Computed values

rev-vdW-DF2 run on SiCl2CH2CHCH2(ads) on PtSi(011) (b < a < c setting) with outermost Si layer (remark: this method missed its lab check) finished: formation energy with CH4(g), SiH4(g), HCl(g) and H2(g) as reference species = -0.86 eV
PBE0-D3(BJ)//ωB97X-D3(BJ) run on intermediate formed when RhF6 undergoes gas-phase ligand exchange with SiH2Cl2 to yield RhClF5 and SiH2ClF, quartet, whose only reacting bonds are the old Rh-F and the new Si-F, off the path (remark: not checked against measurements) finished: enthalpy at 298 K with respect to the infinitely separated reactants = -67.2 kJ mol⁻¹